Calculated properties

According to B3LYP-D4/C-PCM, the second transition state in the aqueous cleavage of the Si-P bond of SiH2(OH)-PH2 (a cluster model of phosphorus-doped silicon) by water (helped by H3PO4) (3 further explicit waters, etchant at 1 mol/L, associative path; at this point: Si-O forms) has a distance between the central Si and the leaving P of 2.330 angstrom, an imaginary frequency magnitude of 54 cm⁻¹, a Si-O distance (forming bond) of 3.143 angstrom and an attack angle relative to the bond to the leaving group of 176 deg.